formula  symmetry  case  functional  result
cubic IrNb3  No. 223  -  rMS-RPBEl  density of states within about 0.2 eV of the Fermi level 0.637 states/eV per atom
MoCo3Si4  R3  +0.5% biaxial strain in the (0001) plane  DFT (PBEsol)  density of states within about 0.2 eV of the Fermi level 0.759 states/eV per atom; energy relative to the unstrained cell 0.604 meV/atom; mean in-plane stress, positive in tension 1.644 GPa